Ge4Se3S (P-1), interstitial Cr, an ordered alloy / HSE06 / shortest Cr–S bond length, q = +2: 2.34 Å / shortest Cr–S bond length, q = +1: 2.28 Å / shortest Cr–S bond length, q = 0: 2.28 Å
amorphous InGaZnO4, O atom (neighbours Zn at 1.86 Å (which has 3 O), Ga at 1.87 Å (4 O), Ga at 1.91 Å (4 O); 2.46 Å from the defect) at an O vacancy (charge 0; the missing O was bonded to 2 Ga and 2 Zn; nearest metals Ga at 1.4 Å, Zn at 1.6 Å, Zn at 2.3 Å, Ga at 2.4 Å and Zn at 3.5 Å) / LAK with a full core hole on r²SCAN geometries (remark: such values missed their lab check; a learned potential made the glass) / chemical shift of the O K absorption edge onset vs. the same atom with the defect absent: 0.04 eV / shift of the intensity-weighted mean energy of the O K-edge absorption vs. the same atom with the defect absent: 0.03 eV